Task: estimate the EAM (force field) result for Fe5Co6Al (Immm).
Answer: shear modulus (Hill average) 67.14 GPa, Young's modulus (Hill average) 178.3 GPa, Poisson's ratio (Hill average) 0.328, longitudinal speed of sound in a polycrystal 5.778 km/s, transverse speed of sound in a polycrystal 2.924 km/s and elastic Debye temperature 430.7 K

Task: estimate the PET-OMat-S (machine-learned potential) result for Mn4FePtNi4 (P4mm) (remark: doubtful: it relaxed to a cell whose proportions differ from the given one's by over 8%).
Answer: shear modulus (Hill average) 38.06 GPa, Young's modulus (Hill average) 105.4 GPa, elastic constant C11 181.6 GPa, elastic constant C12 121.6 GPa, elastic constant C13 151.6 GPa and elastic constant C33 158.6 GPa

Task: estimate the EAM (force field) result for FePtNi2 (Pm).
Answer: shear modulus (Hill average) 56.71 GPa, Young's modulus (Hill average) 154.9 GPa, Poisson's ratio (Hill average) 0.366, longitudinal speed of sound in a polycrystal 4.508 km/s, transverse speed of sound in a polycrystal 2.072 km/s and elastic Debye temperature 307.3 K

Q: What does SevenNet-0 (machine-learned potential) give for Hf2VC3 (I4/mmm)?
A: The shear modulus (Hill average) is 120.2 GPa, the Young's modulus (Hill average) is 313.4 GPa, the elastic constant C11 is 403.7 GPa, the elastic constant C12 is 215.5 GPa, the elastic constant C13 is 154.7 GPa and the elastic constant C33 is 537.6 GPa.

Q: What does PET-OMAD-S (machine-learned potential) give for Ag4AlGa3S8 (C2)?
A: The shear modulus (Hill average) is 20.24 GPa, the Young's modulus (Hill average) is 55.32 GPa, the highest zone-centre vibration of the computed cell is 427.8 cm⁻¹, the energy of mixing from AgGaS2 and AgAlS2 in the I-42d structure is 0.539 meV/atom, the Poisson's ratio (Hill average) is 0.367 and the longitudinal speed of sound in a polycrystal is 4.575 km/s.

Task: estimate the MACE-MPA-0 (machine-learned potential) result for In2Al3P5 (C2).
Answer: shear modulus (Hill average) 40.36 GPa, Young's modulus (Hill average) 105.2 GPa, Poisson's ratio (Hill average) 0.303, Vickers hardness (empirical estimate) 6.094 GPa, longitudinal speed of sound in a polycrystal 6.512 km/s and transverse speed of sound in a polycrystal 3.459 km/s

Q: What does DFT-PBEsol give for YAgS2 (P212121)?
A: The shear modulus (Hill average) is 28.93 GPa, the Young's modulus (Hill average) is 76.41 GPa and the Poisson's ratio (Hill average) is 0.321.

Task: estimate the SevenNet-0 (machine-learned potential) result for Mg4Zn4TeSSe6 (Cm).
Answer: shear modulus (Hill average) 18.42 GPa, Young's modulus (Hill average) 49.16 GPa, highest zone-centre vibration of the computed cell 306.8 cm⁻¹, energy of mixing from Mg2Zn2SSe3 and Mg2Zn2TeSe3 in the R3m structure 0.090 meV/atom, Poisson's ratio (Hill average) 0.335 and longitudinal speed of sound in a polycrystal 4.285 km/s

Q: What does PET-OMat-S (machine-learned potential) give for TiMoC (R3m) (remark: doubtful: the cell is unstable against strain in DFT)?
A: The shear modulus (Hill average) is 49.27 GPa, the Young's modulus (Hill average) is 136.8 GPa, the elastic constant C11 is 338.9 GPa, the elastic constant C12 is 125.7 GPa, the elastic constant C13 is 155.2 GPa and the elastic constant C33 is 286.6 GPa.

Q: What does DFT-PBEsol give for 3R-silver indium oxide?
A: The shear modulus (Hill average) is 31.71 GPa, the Young's modulus (Hill average) is 87.67 GPa, the elastic constant C11 is 171.4 GPa, the elastic constant C12 is 73.23 GPa, the elastic constant C13 is 90.41 GPa and the elastic constant C33 is 317.5 GPa.

Q: What does PET-MAD-S 1.6 (machine-learned potential) give for La8As4SbP3 (I4/mmm)?
A: The shear modulus (Hill average) is 42.84 GPa, the Young's modulus (Hill average) is 103.7 GPa, the highest zone-centre vibration of the computed cell is 233.5 cm⁻¹, the energy of mixing from La2AsSb and La2AsP in the P4/mmm structure is 3.397 meV/atom, the Poisson's ratio (Hill average) is 0.210 and the longitudinal speed of sound in a polycrystal is 4.489 km/s.

Q: What does Stillinger-Weber (force field) give for Zn3TeSe2 (I212121)?
A: The shear modulus (Hill average) is 23.93 GPa, the Young's modulus (Hill average) is 65.68 GPa, the highest zone-centre vibration of the computed cell is 289.1 cm⁻¹, the energy of mixing from ZnTe and ZnSe in the P6422 structure is 22.41 meV/atom, the Poisson's ratio (Hill average) is 0.372 and the longitudinal speed of sound in a polycrystal is 4.550 km/s.